DFT results

4H-SiC (space group P6<sub>3</sub>mc, #186), Ag substitutional on Si, 4H, Si(h) site, charge state -1, 2 unpaired electrons by hybrid DFT (HSE06) (remark: rough, as its electronic state depends on the k-points; the force constants are rough) => on-site force constant of Ag (softest direction) 10.2 eV/Å², on-site force constant of Ag (intermediate direction) 11.5 eV/Å², on-site force constant of Ag (stiffest direction) 14.4 eV/Å²